Calculated properties

Sr2ZrPd3As4 (strontium zirconium palladium arsenide) in P-4m2, #115 by DFT (r2SCAN) → principal component of the electric field gradient at the strontium site 0.89 ×10²¹ V/m², electric field gradient asymmetry η at the strontium nucleus 0.06, magnitude of the Sr quadrupole coupling constant 6.55 MHz, maximum strontium nuclear quadrupole resonance (NQR) frequency 1.09 MHz, principal component of the electric field gradient at the zirconium site 4.82 ×10²¹ V/m², electric field gradient asymmetry η at the zirconium nucleus 0.00
Pb5SnCl12 (lead tin chloride) in C2/m, #12, 119Sn Mössbauer spectroscopy by r2SCAN+rVV10 → δIS (Sn, rel. to CaSnO3 or SnO2) 4.40 mm/s, ΔEQ(Sn) -0.44 mm/s, principal component of the electric field gradient at the tin site 5.30 ×10²¹ V/m², electric field gradient asymmetry η at the tin nucleus 0.01
VSiO3 in C2/c by r2SCAN+U → first-order pressure coefficient of the electronic gap 11.6 meV/GPa, calculated dE_g/d ln V -1.68 eV, calculated volume deformation potential of the minimum direct band gap -1.82 eV, normalized volume derivative of the magnetic moment, (V/M)(dM/dV) 0.18, inverse volume compressibility 145 GPa
Li2AcNpF8 (lithium actinium neptunium fluoride) in I-4, #82 by r2SCAN shifted to the HSE06 gap → refractive index n (λ → ∞) 1.52, optical dielectric constant 2.32, 589 nm refractive index 1.53, Δn (long-wavelength limit) 0.024, 589 nm birefringence 0.026, Abbe number 76
C14H15N5S2 in P-1 by r2SCAN+rVV10 → electron occupation of the 2p subshell per carbon atom 2.7, occupied C 2p band center relative to the valence band maximum -5.21 eV, electron occupation of the 1s subshell per hydrogen atom 0.6, occupied H 1s band center relative to the valence band maximum -6.14 eV, electron occupation of the 2p subshell per nitrogen atom 3.4, occupied N 2p band center relative to the valence band maximum -4.90 eV
intermetallic Sc6PdAl3 in P2_1/m, #11 by DFT (r2SCAN) → principal component of the electric field gradient at the palladium site 2.84 ×10²¹ V/m², electric field gradient asymmetry η at the palladium nucleus 0.30, magnitude of the Pd quadrupole coupling constant 45.3 MHz, maximum palladium nuclear quadrupole resonance (NQR) frequency 13.3 MHz
Pa2O4S in R-3m, #166 by DFT (r2SCAN) → electron effective mass in the ab plane 7.1 m_0, effective mass of electrons along the crystallographic c axis 1.8 m_0
AuIrS4 (gold iridium sulfide) in P2/m, #10 by DFT (r2SCAN) → K/μ 1.39, longitudinal speed of sound 4.23 km/s, transverse acoustic velocity 2.57 km/s, mean sound velocity vm 2.84 km/s, Debye temperature TD 317 K, lower limit of lattice thermal conductivity 0.73 W/mK